Computed values

Ti2V2N [P4/mmm]
functional: PBEsol
elastic Debye temperature: 554.5 K

Zr₂Al₄C₅ [C2/m, No. 12], substitutional Se on the C site (Se_C) (next to 6 Zr), 1 out of 15
functional: TASK
density of states within about 0.4 eV of the Fermi level: 0.121 states/eV per atom

Po [Pm-3m], (311) surface, 5.0 Å film
functional: LDA
remark: doubtful: it includes the strain energy of another functional's geometry
surface energy: 0.55 J/m²

Hf₃BSe₃ [P2₁/m, No. 11], neutral Se vacancy (V_Se) (5-fold site), 28-atom host supercell, chemical potentials taken from the elemental phases
functional: HSE06
remark: doubtful: it includes the strain energy of another functional's geometry
formation energy: 3.99 eV

V4W3Mn [P4/mmm], neutral W vacancy (8-fold site), 32-atom cell, from the pure elements
functional: HSE06
remark: doubtful: it includes the strain energy of another functional's geometry
formation energy: 4.23 eV

NiNaO₆I [P312, No. 149], (112̄0) surface, 9.9 Å thick
functional: r2SCAN+rVV10
ionization energy: 7.29 eV

AlAg₅ [P6̄2m, No. 189]
functional: HSE06
density of states within about 0.2 eV of the Fermi level: 0.215 states/eV per atom

In₂KCsO₂ [P1, No. 1]
functional: SOGGA
volume: 24.6 Å³ per atom

Co₂MnGe [Fm3̄m, No. 225], substitutional As on the Co site (As_Co), 6.25% As substitution
functional: r2SCAN
lattice constant a: 5.744 Å
mean distance from the doped site to its 8 nearest neighbours: 2.587 Å
change in volume per atom: 3.136 %

SnFr₂I₄, slab model of the (100) surface, ca. 12 Å thick, in the ordered crystal's own setting, outermost I sites occupied by Br
functional: HSE06
ionization energy: 5.05 eV

ordered Hf₀.₅Zr₀.₅Ga [I4̄m2, No. 119], (100) surface, 9.6 Å thick
functional: optB88-vdW
density of states within about 0.2 eV of the Fermi level: 0.849 states/eV per atom

In2Al2PAs3 [P-4m2]
functional: r2SCAN
volume: 24.9 Å³ per atom